## Cu2PSe3 (P21/c, no. 14)
r2SCAN+rVV10 results
incompressibility: 33 GPa

## Tm2TiO5 (Pnma, no. 62)
r²SCAN results
incompressibility: 159 GPa